Calculations on RuCoNi₂Al₅ (Pmm2) (8 GPa) with PBE (remark: doubtful) yield a magnetic moment of 0.2 μB per atom.